{"compound": "Ti2GeSiO8", "space_group": "C2", "system": "v_O⁰ center (site 2 of 4), 24-atom cell", "method": "rSCAN", "calculated widest gap near the Fermi level [eV]": 3.007, "calculated gap between filled and empty levels [eV]": 3.007}
{"compound": "magnesium diiodide (MgI2)", "system": "Zn_Mg center in a sheet, 1 in 12", "method": "PBEsol", "calculated widest gap near the Fermi level [eV]": 2.821, "calculated gap between filled and empty levels [eV]": 2.821}